Computed values

Task: estimate the ωB97X-D3(BJ) result for gaseous Zr(MeCp)Me (name: methyl(methylcyclopentadienyl)zirconium).
Answer: net atomic charge of zirconium in the Hirshfeld scheme 0.39 e, total Hirshfeld charge of the CH₃C₅H₄ fragment -0.11 e, Hirshfeld fragment charge of the CH3 ligand -0.29 e, Hirshfeld atomic spin population of zirconium 1.71, MeCp spin population (Hirshfeld) 0.25 and Hirshfeld spin population on CH₃ 0.04

Task: estimate the ωB97X-D3(BJ) result for gaseous Zr(OiPr)4 (name: tetraisopropoxozirconium).
Answer: net atomic charge of zirconium in the Hirshfeld scheme 0.81 e and Hirshfeld charge on each isopropoxo ligand -0.20 e

Q: What does ωB97X-D3(BJ) give for gaseous ZrCl(NMe2)⁻ (doublet, anion of: chloro(dimethylamido)zirconium)?
A: The net atomic charge of zirconium in the Hirshfeld scheme is -0.21 e, the net atomic charge of chlorine in the Hirshfeld scheme is -0.39 e, the Hirshfeld partial charge of the N(CH3)2 ligand is -0.39 e, the Hirshfeld atomic spin population of zirconium is 0.97, the Hirshfeld atomic spin population of chlorine is 0.01 and the Hirshfeld spin population on the dimethylamido ligand is 0.01.

Q: What does ωB97X-D3(BJ) give for gaseous ZrCp(OH)3⁻ (doublet, anion of: (cyclopentadienyl)trihydroxozirconium) (remark: the ion is at best metastable)?
A: The net atomic charge of zirconium in the Hirshfeld scheme is 0.42 e, the Cp ligand charge (Hirshfeld) is -0.37 e, the algebraically smallest sum of Hirshfeld atomic charges over one hydroxo ligand is -0.37 e, the maximum Hirshfeld charge among the hydroxo ligands is -0.34 e, the Hirshfeld atomic spin population of zirconium is 0.75 and the Hirshfeld spin population on the Cp ligand is 0.15.

Task: estimate the ωB97X-D3(BJ) result for gaseous ZrCl(NH2)⁻ (doublet, anion of: amidochlorozirconium).
Answer: net atomic charge of zirconium in the Hirshfeld scheme -0.28 e, net atomic charge of chlorine in the Hirshfeld scheme -0.40 e, net Hirshfeld charge on the amido (NH2) group -0.32 e, Hirshfeld atomic spin population of zirconium 0.99, Hirshfeld atomic spin population of chlorine 0.01 and Hirshfeld ρ_spin(NH2) 0.00

Task: estimate the ωB97X-D3(BJ) result for gaseous ZrO2⁺ (doublet, cation of: zirconium dioxide).
Answer: net atomic charge of zirconium in the Hirshfeld scheme 1.46 e, lowest Hirshfeld partial charge on any O atom -0.31 e, most positive O net atomic charge by Hirshfeld partitioning -0.15 e, Hirshfeld atomic spin population of zirconium -0.05, minimum Hirshfeld spin population on any O atom 0.15 and highest Hirshfeld spin population among the oxygen atoms 0.90

Task: estimate the ωB97X-D3(BJ) result for gaseous ZrCpBr2⁺ (singlet, cation of: dibromo(cyclopentadienyl)zirconium).
Answer: net atomic charge of zirconium in the Hirshfeld scheme 0.76 e, Cp ligand charge (Hirshfeld) 0.34 e and Hirshfeld atomic charge of each Br -0.05 e

Q: What does ωB97X-D3(BJ) give for gaseous ZrCp(NMe2)2⁺ (singlet, cation of: (cyclopentadienyl)bis(dimethylamido)zirconium)?
A: The net atomic charge of zirconium in the Hirshfeld scheme is 0.77 e, the Cp ligand charge (Hirshfeld) is 0.17 e, the least positive Hirshfeld partial charge on a dimethylamido (NMe2) ligand is -0.01 e and the max. Hirshfeld charge per NMe₂ ligand is 0.07 e.

Q: What does ωB97X-D3(BJ) give for gaseous Zr(NH2)2⁺ (doublet, cation of: diamidozirconium)?
A: The net atomic charge of zirconium in the Hirshfeld scheme is 1.05 e, the q_Hirshfeld per amido ligand is -0.02 e, the Hirshfeld atomic spin population of zirconium is 0.97 and the Hirshfeld spin population ρ_s of each NH₂ ligand is 0.02.

Task: estimate the ωB97X-D3(BJ) result for gaseous Zr(SH)2⁺ (doublet, cation of: bis(sulfanyl)zirconium).
Answer: net atomic charge of zirconium in the Hirshfeld scheme 0.91 e, least positive Hirshfeld charge on one sulfanyl ligand 0.03 e, most positive Hirshfeld charge on one sulfanyl ligand 0.06 e, Hirshfeld atomic spin population of zirconium 0.96, lowest Hirshfeld spin population on one sulfanyl ligand 0.00 and highest Hirshfeld spin population on one sulfanyl ligand 0.04

Task: estimate the ωB97X-D3(BJ) result for gaseous Zr(iPr)Cl3⁺ (doublet, cation of: trichloro(isopropyl)zirconium).
Answer: net atomic charge of zirconium in the Hirshfeld scheme 0.68 e, total Hirshfeld charge of the CH(CH₃)₂ moiety 0.56 e, lowest Hirshfeld partial charge on any Cl atom -0.09 e, most positive Cl net atomic charge by Hirshfeld partitioning -0.08 e, Hirshfeld atomic spin population of zirconium 0.17 and Hirshfeld spin population on the isopropyl ligand 0.79

Q: What does ωB97X-D3(BJ) give for gaseous ZrBr⁺ (triplet, cation of: zirconium monobromide)?
A: The net atomic charge of zirconium in the Hirshfeld scheme is 0.99 e, the net atomic charge of bromine in the Hirshfeld scheme is 0.01 e, the Hirshfeld atomic spin population of zirconium is 1.98 and the Hirshfeld atomic spin population of bromine is 0.02.

Task: estimate the ωB97X-D3(BJ) result for gaseous Zr(MeCp)2Me (name: methylbis(methylcyclopentadienyl)zirconium).
Answer: net atomic charge of zirconium in the Hirshfeld scheme 0.38 e, Hirshfeld charge on each methylcyclopentadienyl ligand -0.06 e, Hirshfeld fragment charge of the CH3 ligand -0.27 e, Hirshfeld atomic spin population of zirconium 0.75, Hirshfeld spin population on each methylcyclopentadienyl ligand 0.12 and Hirshfeld spin population on CH₃ 0.02

Q: What does ωB97X-D3(BJ) give for gaseous ZrCpF2 (name: (cyclopentadienyl)difluorozirconium)?
A: The net atomic charge of zirconium in the Hirshfeld scheme is 0.61 e, the Cp ligand charge (Hirshfeld) is 0.00 e, the Hirshfeld atomic charge of each F is -0.30 e, the Hirshfeld atomic spin population of zirconium is 0.88, the Hirshfeld spin population on the Cp ligand is 0.11 and the Hirshfeld atomic spin population of each F is 0.01.

Q: What does ωB97X-D3(BJ) give for gaseous ZrO⁺ (doublet, cation of: zirconium monoxide)?
A: The net atomic charge of zirconium in the Hirshfeld scheme is 1.36 e, the net atomic charge of oxygen in the Hirshfeld scheme is -0.36 e, the Hirshfeld atomic spin population of zirconium is 1.03 and the Hirshfeld atomic spin population of oxygen is -0.03.

Q: What does ωB97X-D3(BJ) give for gaseous Zr(OMe)3 (name: trimethoxozirconium)?
A: The net atomic charge of zirconium in the Hirshfeld scheme is 0.67 e, the Hirshfeld charge on each methoxy ligand is -0.22 e, the Hirshfeld atomic spin population of zirconium is 0.96 and the Hirshfeld spin on each OCH3 ligand is 0.01.